First-principles data

orthorhombic indium(III) telluride (In2Te3) (#44) was studied in PBE0, where its calculated band gap equals 1.57 eV. When In2Te3 (F-43m) is measured, the band gap is 1.0 eV (298 K).